crystal  space group  theory  result
Ba5Sr7  Pmm2  r2SCAN  average volume of barium atoms by Bader partitioning 57.6 Å³; average volume of strontium atoms by Bader partitioning 62.4 Å³
NpI<sub>5</sub>  P-1, triclinic  r²SCAN+rVV10  average volume of neptunium atoms by Bader partitioning 20.9 Å³; average volume of iodine atoms by Bader partitioning 47.8 Å³
Ca<sub>2</sub>LaZn<sub>2</sub>Ga<sub>2</sub>  R-3m, rhombohedral  r2SCAN  average volume of calcium atoms by Bader partitioning 20.0 Å³; average volume of lanthanum atoms by Bader partitioning 23.8 Å³; average volume of zinc atoms by Bader partitioning 24.5 Å³; average volume of gallium atoms by Bader partitioning 35.2 Å³
Ge<sub>2</sub>SiAs<sub>3</sub>  C2/m, monoclinic  r²SCAN+rVV10  average volume of germanium atoms by Bader partitioning 19.6 Å³; average volume of silicon atoms by Bader partitioning 15.3 Å³; average volume of arsenic atoms by Bader partitioning 28.6 Å³
ScIn3F6  Fmmm  r2SCAN  average volume of scandium atoms by Bader partitioning 8.1 Å³; average volume of indium atoms by Bader partitioning 29.0 Å³; average volume of fluorine atoms by Bader partitioning 15.8 Å³
Na<sub>2</sub>LiInBr<sub>4</sub>  Cmcm, orthorhombic  r²SCAN+rVV10  average volume of sodium atoms by Bader partitioning 9.6 Å³; average volume of lithium atoms by Bader partitioning 3.6 Å³; average volume of indium atoms by Bader partitioning 31.2 Å³; average volume of bromine atoms by Bader partitioning 41.5 Å³
LaTeO<sub>4</sub>F  C2/m, monoclinic  r2SCAN  average volume of lanthanum atoms by Bader partitioning 18.0 Å³; average volume of tellurium atoms by Bader partitioning 13.1 Å³; average volume of oxygen atoms by Bader partitioning 18.4 Å³; average volume of fluorine atoms by Bader partitioning 17.2 Å³
PbCuScSe3  Cmcm  r2SCAN  average volume of lead atoms by Bader partitioning 24.2 Å³; average volume of copper atoms by Bader partitioning 13.5 Å³; average volume of scandium atoms by Bader partitioning 10.9 Å³; average volume of selenium atoms by Bader partitioning 28.8 Å³
Ba<sub>2</sub>Ga<sub>6</sub>O<sub>11</sub>  Pnnm, orthorhombic  r2SCAN  average volume of barium atoms by Bader partitioning 24.6 Å³; average volume of gallium atoms by Bader partitioning 8.2 Å³; average volume of oxygen atoms by Bader partitioning 14.5 Å³
GdSnGe  Cmcm, orthorhombic  r2SCAN  average volume of gadolinium atoms by Bader partitioning 18.9 Å³; average volume of tin atoms by Bader partitioning 28.6 Å³; average volume of germanium atoms by Bader partitioning 25.7 Å³
Ca<sub>4</sub>SnSb  P4/mmm, tetragonal  r2SCAN  average volume of calcium atoms by Bader partitioning 17.8 Å³; average volume of tin atoms by Bader partitioning 71.0 Å³; average volume of antimony atoms by Bader partitioning 65.5 Å³
La<sub>8</sub>Bi<sub>4</sub>SbTe<sub>3</sub>  R-3m, rhombohedral  r²SCAN+rVV10  average volume of lanthanum atoms by Bader partitioning 25.0 Å³; average volume of bismuth atoms by Bader partitioning 46.3 Å³; average volume of antimony atoms by Bader partitioning 45.5 Å³; average volume of tellurium atoms by Bader partitioning 44.1 Å³
FePd<sub>4</sub>Zn  P4/mmm, tetragonal  r2SCAN  average volume of iron atoms by Bader partitioning 10.3 Å³; average volume of palladium atoms by Bader partitioning 16.2 Å³; average volume of zinc atoms by Bader partitioning 10.7 Å³
Y5NiPb3  P63/mcm  r2SCAN  average volume of yttrium atoms by Bader partitioning 18.0 Å³; average volume of nickel atoms by Bader partitioning 25.1 Å³; average volume of lead atoms by Bader partitioning 42.6 Å³
MgRhF<sub>6</sub>  P312, trigonal  r2SCAN  average volume of magnesium atoms by Bader partitioning 4.6 Å³; average volume of rhodium atoms by Bader partitioning 10.3 Å³; average volume of fluorine atoms by Bader partitioning 13.0 Å³
PbMg<sub>3</sub>(CO<sub>3</sub>)<sub>4</sub>  R32, rhombohedral  r2SCAN  average volume of lead atoms by Bader partitioning 19.4 Å³; average volume of magnesium atoms by Bader partitioning 4.8 Å³; average volume of carbon atoms by Bader partitioning 2.9 Å³; average volume of oxygen atoms by Bader partitioning 13.8 Å³
AgNiF<sub>3</sub>  Pnma, orthorhombic  r²SCAN+U  average volume of silver atoms by Bader partitioning 17.6 Å³; average volume of nickel atoms by Bader partitioning 8.5 Å³; average volume of fluorine atoms by Bader partitioning 11.6 Å³
NbBS  R-3m  r²SCAN+rVV10  average volume of niobium atoms by Bader partitioning 11.6 Å³; average volume of boron atoms by Bader partitioning 8.7 Å³; average volume of sulfur atoms by Bader partitioning 22.0 Å³
AlP<sub>3</sub>N<sub>3</sub>Cl<sub>9</sub>  Pmn2<sub>1</sub>, orthorhombic  r²SCAN+rVV10  average volume of aluminum atoms by Bader partitioning 4.4 Å³; average volume of phosphorus atoms by Bader partitioning 4.5 Å³; average volume of nitrogen atoms by Bader partitioning 18.1 Å³; average volume of chlorine atoms by Bader partitioning 32.6 Å³
Sr2PtCu2  Immm  r2SCAN  average volume of strontium atoms by Bader partitioning 19.8 Å³; average volume of platinum atoms by Bader partitioning 31.6 Å³; average volume of copper atoms by Bader partitioning 20.4 Å³
KPbMnBr<sub>5</sub>  C2/c, monoclinic  r²SCAN+U+rVV10  average volume of potassium atoms by Bader partitioning 23.7 Å³; average volume of lead atoms by Bader partitioning 25.5 Å³; average volume of manganese atoms by Bader partitioning 15.3 Å³; average volume of bromine atoms by Bader partitioning 43.2 Å³
Mn<sub>3</sub>NiIr<sub>12</sub>  P4/mmm, tetragonal  r2SCAN  average volume of manganese atoms by Bader partitioning 8.9 Å³; average volume of nickel atoms by Bader partitioning 9.5 Å³; average volume of iridium atoms by Bader partitioning 15.4 Å³
Ba<sub>2</sub>CuGa  R3m, rhombohedral  r²SCAN+rVV10  average volume of barium atoms by Bader partitioning 48.8 Å³; average volume of copper atoms by Bader partitioning 23.7 Å³; average volume of gallium atoms by Bader partitioning 30.1 Å³
Pd<sub>2</sub>InSb  P2<sub>1</sub>/c, monoclinic  r2SCAN  average volume of palladium atoms by Bader partitioning 19.1 Å³; average volume of indium atoms by Bader partitioning 18.7 Å³; average volume of antimony atoms by Bader partitioning 21.2 Å³
Nb<sub>10</sub>C<sub>7</sub>  C2/m, monoclinic  r2SCAN  average volume of niobium atoms by Bader partitioning 14.0 Å³; average volume of carbon atoms by Bader partitioning 11.6 Å³
Tl<sub>2</sub>Zn(SeO<sub>4</sub>)<sub>2</sub>·6H<sub>2</sub>O  P2<sub>1</sub>/c, monoclinic  r2SCAN  average volume of thallium atoms by Bader partitioning 31.2 Å³; average volume of zinc atoms by Bader partitioning 8.8 Å³; average volume of hydrogen atoms by Bader partitioning 1.7 Å³; average volume of selenium atoms by Bader partitioning 8.7 Å³; average volume of oxygen atoms by Bader partitioning 17.4 Å³
C<sub>6</sub>H<sub>11</sub>BrN<sub>2</sub>O  P-1, triclinic  r²SCAN+rVV10  average volume of carbon atoms by Bader partitioning 9.5 Å³; average volume of hydrogen atoms by Bader partitioning 4.6 Å³; average volume of oxygen atoms by Bader partitioning 19.9 Å³; average volume of nitrogen atoms by Bader partitioning 14.9 Å³; average volume of bromine atoms by Bader partitioning 40.3 Å³
CsAs<sub>3</sub>O<sub>8</sub>  C2/c, monoclinic  r2SCAN  average volume of cesium atoms by Bader partitioning 37.4 Å³; average volume of arsenic atoms by Bader partitioning 6.5 Å³; average volume of oxygen atoms by Bader partitioning 14.5 Å³
MnPt<sub>5</sub>  C2/m, monoclinic  r2SCAN  average volume of manganese atoms by Bader partitioning 9.7 Å³; average volume of platinum atoms by Bader partitioning 16.2 Å³
Cu<sub>2</sub>SbTe  P-6m2, hexagonal  r2SCAN  average volume of copper atoms by Bader partitioning 13.4 Å³; average volume of antimony atoms by Bader partitioning 25.3 Å³; average volume of tellurium atoms by Bader partitioning 27.7 Å³
Li<sub>6</sub>Mn<sub>5</sub>Fe(BO<sub>3</sub>)<sub>6</sub>  Pm, monoclinic  r²SCAN+U  average volume of lithium atoms by Bader partitioning 3.0 Å³; average volume of manganese atoms by Bader partitioning 10.9 Å³; average volume of iron atoms by Bader partitioning 10.7 Å³; average volume of boron atoms by Bader partitioning 1.6 Å³; average volume of oxygen atoms by Bader partitioning 14.9 Å³
Mg<sub>6</sub>PtGa  I4/mmm, tetragonal  r2SCAN  average volume of magnesium atoms by Bader partitioning 13.0 Å³; average volume of platinum atoms by Bader partitioning 44.4 Å³; average volume of gallium atoms by Bader partitioning 31.7 Å³